First-principles data

Task: estimate the r²SCAN-L result for YbFe₂Ge₂ [I4/mmm, No. 139] (moments aligned ferromagnetically) (remark: doubtful).
Answer: mean atomic volume 16.2 Å³ per atom

Task: estimate the PBEsol result for CaAuGa₆ [P4/mmm, No. 123] (remark: doubtful: the k-mesh, or the interpolation on it, may be too coarse).
Answer: DOS near E_F (about ±0.2 eV) 0.292 states/eV per atom